- orthorhombic AlZnCuNb (No. 47): r²SCAN electrons per atom (filled shells, Al 3p) 2.5, band centre from the Fermi level (filled shells, Al 3p) -3.26 eV
- tetragonal Pt3TaLa2Si4 (No. 115): r²SCAN electrons per atom (filled shells, La 5d) 2.2, band centre from the Fermi level (filled shells, La 5d) -3.04 eV, electrons per atom (filled shells, La 4f) 0.2, band centre from the Fermi level (filled shells, La 4f) -2.18 eV, electrons per atom (filled shells, Ta 5d) 4.0, band centre from the Fermi level (filled shells, Ta 5d) -2.45 eV
- trigonal PdCoTeO6 (No. 163): r2SCAN+U electrons per atom (filled shells, Co 3d) 7.1, band centre from the valence band top (filled shells, Co 3d) -2.65 eV, electrons per atom (filled shells, Pd 4d) 7.9, band centre from the valence band top (filled shells, Pd 4d) -3.94 eV, electrons per atom (filled shells, Te 5s) 0.7, band centre from the valence band top (filled shells, Te 5s) -9.89 eV
- rhombohedral SnTl3Na3Cl8 (No. 166): r2SCAN+rVV10 electrons per atom (filled shells, Tl 6s) 1.9, band centre from the valence band top (filled shells, Tl 6s) -3.79 eV, electrons per atom (filled shells, Tl 6p) 0.8, electrons per atom (filled shells, Sn 5s) 1.9, band centre from the valence band top (filled shells, Sn 5s) -4.43 eV, electrons per atom (filled shells, Sn 5p) 1.3